Calculated properties

bare p(2×2)-reconstructed Si(100) with tilted dimers, reaction Si(OEt)4 → Si(OEt)3* + OEt* (dissociative adsorption), slab area 1.18 nm² per cell; r2SCAN+rVV10 (remark: its k-points omit Γ, so the gap may be too wide); vacuum-aligned highest occupied eigenvalue of the initial slab -5.35 eV; vacuum-referenced LUMO level of the slab prior to the reaction -4.91 eV
α-Al2O3 in R-3c, Ca on Al's site next to a vacancy of O, charge 0, spin 1/2, about C1 symmetry, nucleus: O with 4 Al at 1.91 to 1.97 Å, 4.22 Å from the atom with the most spin; HSE; p-projected spin magnetization within the atom's PAW sphere 0.018 electrons
α-quartz SiO2 in P3_221, no. 154, pair made of a S dopant on an O site and a S dopant on an O site, charge +1, spin 1/2, about C2 symmetry, nucleus: S with 2 Si at 2.13 to 2.15 Å, part of the defect and with the most spin, mean of 2 alike; PBEsol on HSE06 geometries; C_Q(³³S) 13.8 MHz; Voronoi spin population of the atom 0.418 electrons
β-Si3N4 in P6_3/m, no. 176, pair made of a P dopant on a Si site and a Mg dopant on a Si site, charge 0, spin 1/2, about C1 symmetry, nucleus: Si with 4 N at 1.73 to 1.74 Å, 3.31 Å from the atom with the most spin; PBEsol on HSE06 geometries (remark: the isotropic part lacks core polarization); Fermi-contact hyperfine coupling a for silicon-29 4.74 MHz; ²⁹Si dipolar hyperfine coupling T (A∥ = a_iso + 2T) -0.40 MHz
W(110) with no preadsorbed species, band of the W-O stretch of O bonded to Mo and three W (mixed with the antisymmetric W-O stretch of O bonded to Mo and three W; antisymmetric Mo-O stretch of O bonded to Mo and three W; the 3rd highest in wavenumber of 3 such; one mode per cell) at the reacting site after the step MoO2Cl* → MoO2* + Cl* (earlier: MoO2Cl2 dissociates at its bond to Cl), supercell cross-section 1.1 nm²; rev-vdW-DF2 (remark: such values missed their lab check in r2SCAN+rVV10; other bonds also changed, which the equation doesn't show; the product may have lower forms); harmonic wavenumber 309 cm⁻¹
aniline adsorbed on bare Ge(111), with adatoms and rest atoms (2×2), intact molecule, surface coverage 0.60 nm^-2; ωB97M-V//r2SCAN+rVV10 (remark: the same calculation in r2SCAN+rVV10 missed its lab check; a bond of the surface opens); adsorption energy, defined as E(adsorbate/surface) − E(surface) − E(free adsorbate) -1.18 eV
Si3N4 on the polar faces of Al0.25Ga0.75N, N atom (bonded to 2 Al at 1.80 to 1.81 Å and 1 Ga at 1.84 Å; 0.0 Å from the defect's centre; 0.9 Å into the Al0.25Ga0.75N from the interface at the N face (000-1) of Al0.25Ga0.75N) at an N dangling bond (backed by two Al and one Ga) (charge -1; 0.9 Å into the Al0.25Ga0.75N from the interface at the N face (000-1) of Al0.25Ga0.75N) in a stack; HSE06 ΔSCF (remark: atoms' shifts narrowly missed their lab check; one small model of the interface); N 1s core-level shift relative to the mean binding energy inside defect-free Al0.25Ga0.75N -1.96 eV
ordered Ga0.5Al0.5Sb in P-4m2, no. 115, Hf dopant on an Al site, ordered phase of the alloy; DD-RSH-CAM (remark: this method missed its lab check); maximum stable charge state 1 e; minimum stable charge state 0.00 e
gaseous SeMe(NHtBu), name: (tert-butylamido)(methyl)selenium; G0W0@ωB97X-D3(BJ)//ωB97X-D3(BJ); negative of the energy of occupied level 7 relative to vacuum, counted from the highest, degenerate levels grouped 13.2 eV; negative of the energy of occupied level 8 relative to vacuum, counted from the highest, degenerate levels grouped 14.0 eV; negative of the energy of occupied level 9 relative to vacuum, counted from the highest, degenerate levels grouped 14.7 eV; negative of the energy of occupied level 10 relative to vacuum, counted from the highest, degenerate levels grouped 15.4 eV; negative of the energy of occupied level 11 relative to vacuum, counted from the highest, degenerate levels grouped 16.1 eV; negative of the energy of occupied level 12 relative to vacuum, counted from the highest, degenerate levels grouped 18.3 eV
amorphous-phase In2O3, O atom (bonded to 3 In; to 4 In without the defect; 2.84 Å from the defect) at an O vacancy with one H 3.8 Å away (charge -1; as H on metal; the missing O was bonded to 3 In; the metals nearest to the vacant site are In at 1.8 Å, In at 1.9 Å, In at 2.2 Å, In at 3.5 Å and In at 3.5 Å); r²SCAN (remark: such values missed their lab check; a learned potential made the glass; it may ionize in a larger cell; metals trap two of the electrons, and in HSE06 such forms are almost never as stable as charge +1); C_Q (e²qQ/h) of ¹⁷O 4.92 MHz; electric-field-gradient (EFG) asymmetry η 0.64
diamond (C), native C interstitial, spin-polarized, total moment 1 μB at charge state +1 and 0 μB at charge state 0; r²SCAN (remark: the spin is unsure; may be a broken-symmetry spin state; the carrier changes its orbital on the way; such barriers missed their lab check, and real ones can be far lower); nonradiative hole capture barrier in the Marcus approximation, charge state 0 before capture 0.27 eV
amorphous InGaZnO_x (In/Ga/Zn molar ratio 1/1/2), O atom (bonded to 1 In, 1 Ga and 1 Zn; 2.78 Å from the defect) at an O vacancy with one H 3.4 Å away (charge -1; as H on metal; the missing O was bonded to 1 Ga and 3 Zn; the metals nearest to the vacant site are Zn at 1.5 Å, Ga at 1.6 Å, Zn at 2.8 Å, Zn at 3.3 Å and Zn at 3.4 Å); r²SCAN (remark: not checked against measurements; a learned potential made the glass; metals trap two of the electrons, and in HSE06 such forms are almost never as stable as charge +1; without the cell's charged background, about 0.2 eV higher per unit of positive charge; with the core hole its sign may differ); initial-state chemical shift of the O 1s binding energy from its mean in the defect-free film -0.11 eV; initial-state ΔBE(O 1s) vs. the same atom without the defect 0.28 eV
HfSiO4 in I4_1/amd, no. 141, pair made of a H interstitial and an Y dopant on a Hf site, charge +1, spin 1/2, about C1 symmetry, nucleus: Hf with 8 O at 2.05 to 2.30 Å, 2.18 Å from the atom with the most spin; DD-PBE0 on HSE06 geometries (remark: the isotropic part lacks core polarization); isotropic component of the ¹⁷⁷Hf hyperfine tensor -17.7 MHz; axial part (A∥ − A_iso)/2 of the ¹⁷⁷Hf hyperfine tensor -0.73 MHz
Al–CH3CH(CH2)CH3 bond scission in adsorbed Al(CH3CH(CH2)CH3)2(EtCp) giving Al(CH3CH(CH2)CH3)(EtCp)* + CH3CH(CH2)CH3* on IrAl(110) with mixed Al/Ir termination; rev-vdW-DF2 (remark: this method missed its lab check; an adsorbate's ring lies on the surface, and has nearly left its metal; only an estimate, as no saddle converged); reaction barrier measured from the adsorbed reactant 0.56 eV
monoclinic HfO2 in P21/c, In on Hf's site next to Lu on Hf's site, net spin 1 μB at charge -1 and 0 μB at charge -2, in a metastable form at charge -1; DD-r2SCAN (remark: one charge is never the lowest (negative U); the pair isn't bound at some charges; from an extrapolated curve; such values missed their lab check); Franck–Condon relaxation energy in charge state -1 after a vertical transition from charge state -2 1.00 eV; mean number of phonons emitted (Huang–Rhys factor) on relaxing in charge state -1 from the charge -2 geometry 33
subsurface interstitial O under the stepped Ru(10-15) surface, the most weakly bound atom of an adsorbed layer of 4.9 O atoms/nm² (5 per cell), with the others left on the surface, most stable site up to 2.15 Å deep; rev-vdW-DF2; wavenumber ν̃ of the lowest of three localised oxygen vibrations in a static lattice 313 cm⁻¹; ν_mid(O) (middle of 3 modes, fixed host) 492 cm⁻¹; vibrational wavenumber of O in the frozen host (highest of its three modes) 598 cm⁻¹
intermediate of the gas-phase ligand exchange Pt(CH3)3Cp + AlCl3 → Pt(CH3)3Cl + AlCpCl2, 2S+1 = 1, both reactant-side and product-side bonds present; r2SCAN-D4//ωB97X-D3(BJ) (remark: not checked against measurements); ΔH(298 K) relative to separated reactants -98.0 kJ/mol
bare (111)-oriented platinum surface, ordered monolayer of the alkyne C8H6 (R-C≡CH → RCC* + ½ H2, R = phenyl), molecules packed at 3.75 per nm², 1 to a cell; optB88-vdW on rev-vdW-DF2 geometries (remark: not checked against measurements; noisy by about 0.05 eV); work function of the surface without the monolayer 6.00 eV
reaction Ni(CH2CHCH2)2(g) + 2 SiH3N(CH3)2(g) → NiSi2(s) + CH3CHCH2(g) + 2 HN(CH3)2(g) + CH2CCH2(g) + 2 H2(g); CCSD(T) with measured sublimation enthalpies and rev-vdW-DF2's formation energy of the solid; Δ_rH(298 K) -0.53 eV
bromellite (BeO), H interstitial, charge +1, atom: Be with 4 O at 1.59 to 1.72 Å and 3 Be at 2.16 Å, 1.8 Å from the defect; r2SCAN ΔSCF (remark: such values missed their lab check, which had only other elements; functionals differ on Be's initial-state shifts); Be 1s initial-state CLS vs. defect-free bulk 1.17 eV; core-hole screening component of the beryllium 1s XPS chemical shift vs. the defect-free crystal -0.04 eV
cyclo[CCHCHCHCHCH]* + O* → cyclo[CCCHCHCHCH]* + OH* on Ir(100); optB88-vdW//rev-vdW-DF2 (remark: the same calculation in rev-vdW-DF2 missed its lab check; the barrier may be too low, as DFT didn't follow the whole path); E_TS − E_IS, with the reactants adsorbed separately as the initial state 0.84 eV
CoSi in P2_13, no. 198, (110) slab, B20 structure, 15.5 Å slab, relaxed in the 1×1 cell, cut between atomic planes 0.39 Å apart, with Si outermost on both sides, for the Co atom 1.23 Å below the outermost atom; r²SCAN (remark: r2SCAN probably overstates the clean faces' magnetism); atomic displacement along the outward surface normal from the bulk-truncated position -0.03 Å; in-plane displacement from the bulk position 0.06 Å; QTAIM atomic charge -0.31 e; minimum Co-Si distance 2.255 Å; atomic moment μ_at 1.04 μB
slab model of the tetragonal Hf0.5Zr0.5O2 (100) surface (P42/nmc, free-standing, 8 cation layers), indexing cell 3.6 × 3.6 × 5.2 Å, alternate-plane Hf/Zr order, substitution per face: 1 NH for O per 37 Å²; r2SCAN+rVV10 (remark: not checked against measurements; the bare film is only metastable; it may have no barrier to the lower form; only metastable); ΔE per O → NH substitution vs. the bare slab (NH3 in, H2O out, negative if favorable) 0.868 eV
the reaction Rh(acac)(cod)* → Rh(CH3C(O)CHC(CH2)O)(cod)* + H* on Rh(211) precovered with 11.2 B per nm², 1.78 nm² cell, acac: acetylacetonate, cod: 1,5-cyclooctadiene; harmonic transition-state theory on RPBE//rev-vdW-DF2 (remark: the surface itself rearranges; may be too fast, as any rise to the separated fragments isn't counted; the reactant is unbound in this method, so this means little); decadic logarithm of the forward rate coefficient in s⁻¹ at 200 °C 7.2; decadic logarithm of the forward rate coefficient in s⁻¹ at 300 °C 8.1; decadic logarithm of the forward rate coefficient in s⁻¹ at 400 °C 8.8
reaction Ni(CH2CHCH2)(Cp)* → Ni(cyclo[CCHCHCHCH])(CH2CHCH2)* + H* on Al/Ni-terminated NiAl(110) precovered with 2.1 CH3CH(CH2)CH3 per nm², cell cross-section 0.94 nm^2; r2SCAN+rVV10//rev-vdW-DF2 (remark: the same calculation in rev-vdW-DF2 missed its lab check on clean surfaces' barriers); reaction barrier measured from the adsorbed reactant 0.90 eV; saddle-point energy with respect to the gaseous reactant 0.06 eV; E_TS(covered) − E_TS(clean), both relative to the gas phase 0.04 eV
reaction HCl* + O* → OH* + Cl* on Si-terminated ZrSi2(021) (axes c < a < b); r2SCAN+rVV10//rev-vdW-DF2 (remark: not checked against measurements); Δ_rE for separately adsorbed species -1.65 eV
amorphous gallium-zinc oxide (2:1 Ga:Zn), Ga atom (bonded to 4 O; 3.49 Å from the defect) at interstitial H (charge -1; as a hydroxyl; nearest metals Ga at 2.3 Å, Zn at 2.5 Å, Ga at 2.7 Å, Zn at 2.8 Å and Ga at 2.9 Å); LAK on r2SCAN geometries (remark: such values missed their lab check; a learned potential made the glass; metals trap two of the electrons); ⁷¹Ga NMR quadrupolar coupling parameter C_Q -14.4 MHz
ordered In0.25Al0.75As in P-43m, no. 215, Y dopant on an Al site, ordered phase of the alloy; r2SCAN with HSE06 band edges; stable dopant charge state q (the only one) 0.00 e
Si2N2O in Cmc21, C on N's site next to O on N's site, charge +1, spin 1/2, about C1 symmetry, nucleus: C with 3 Si at 1.79 to 1.82 Å, part of the defect and with the most spin; r2SCAN on HSE06 geometries; Voronoi spin population of the atom 0.785 electrons
MoOCl4 adsorbed on Mo(110) precovered with 5.3 CO per nm², 1.12 nm² cell; rev-vdW-DF2 (remark: this method missed its lab check on clean surfaces; a pose with a barely broken bond is lower; an adsorbed state may be short-lived; it may split as it lands); energy of adsorption (negative = exothermic) -5.10 eV; change in adsorption energy relative to the clean surface (positive = weaker binding) 0.97 eV
4H-SiC in P63mc, Cl on C's site next to Ga on Si's site, 4H polytype, charge +1, spin 1/2, on the hexagonal site of C and the hexagonal site of Si, about Cs symmetry, nucleus: Cl with 3 Si at 2.22 to 2.47 Å and 1 Ga at 2.36 Å, part of the defect, 2.47 Å from the atom with the most spin; HSE (remark: the sign means little, as η is near 1); C_Q(³⁵Cl) 13.3 MHz; EFG asymmetry (V_xx − V_yy)/V_zz 0.99
single Al adatom on Cu(110) with both in-plane lattice constants reduced by 3%; GGA-PBEsol (remark: the same calculation in r2SCAN+rVV10 missed its lab check on metal adatoms; the adatom is metastable, as it's lower once it enters or rearranges the surface); adatom adsorption energy E_ads (gas-phase atom as zero, negative if bound) -4.230 eV